Computed values

| Compound | Symmetry | System | Functional | Remark | Substitution energy E_sub [eV] |
|---|---|---|---|---|---|
| ordered Sn0.125Si0.375Ge0.5 | P-43m, cubic | Ga dopant on a Sn site (GaSn), sublattice concentration 1/4 | r2SCAN+rVV10 | doubtful | -0.23 |
| 4H-Ge | P6_3/mmc, hexagonal | B substitutional (BGe) (site 2 of 2), sublattice concentration 1/32 | PET-MAD-S 1.6 (machine-learned potential) | - | 0.81 |